Calculated properties

clean CaO(100), reaction Ca* + HfCl4(g) → [1 Hf in Ca's place, with 2 Cl adsorbed]* + CaCl2(g) at a top Ca atom (originally bonded to 5 O), 1.37 nm² cell / r2SCAN+rVV10 (remark: not checked against measurements) / reaction energy ΔE of the surface conversion -2.37 eV
HfO2, primary knock-on hafnium atom, monoclinic baddeleyite structure, axes a < b < c, β = 99°, bonded to 7 O, 192-atom cell at 0 K, kicked along [-1 0.71 -0.52], 22° from pointing at a bonded neighbour, on a line that passes 0.8 Å from the O atom 4.9 Å ahead, one trajectory after a recoil of 32.6 eV / r2SCAN molecular dynamics / t(E_pot,max) 125.0 fs / distance between the recoiling atom and its original site at the time of maximum PE 2.70 angstrom / shortest Hf-Hf interatomic distance in the supercell during the trajectory 2.14 angstrom / minimum Hf–O pair separation r_min attained in the simulation box 1.68 angstrom / shortest O-O interatomic distance in the supercell during the trajectory 1.99 angstrom
Nb-substituted 2H-MoTe2 (P63/mmc, 4.17% of Mo replaced, N_Nb = 5.4×10²⁰ cm⁻³), bulk layered crystal, periodic array of neutral dopants, at the undoped r2SCAN+rVV10 lattice, no spin-orbit coupling / TASK on r2SCAN+rVV10 geometries (remark: not checked against measurements) / energy of the conduction valley at K relative to the band edge in the undoped host 0.027 eV / change on doping in the energy of the conduction valley at K relative to the band edge 0.018 eV / K valley depth below the valence band maximum (undoped host) 0.038 eV / doping-induced change in the depth of the K valence valley below the VBM -0.023 eV
Cl/NH-terminated β-Si3N4(0001) (6.0 Cl/nm², 6.0 NH/nm²), etch step (*N)2(*NH)SiCl + HCl(g) → (*N)(*NH)SiCl2 + *NH (HCl breaking the Si-N back bond (to *N)), 1.50 nm² cell / HSE06-D3(BJ)//r2SCAN+rVV10 (remark: r2SCAN+rVV10 missed its lab check on barriers; a higher saddle may lie on the way; the saddle covers only a later part of the step; the saddle may be that of another motion) / barrier height ΔE‡ above the adsorbed pre-reaction complex 2.72 eV / transition-state energy relative to the separated reactants 2.53 eV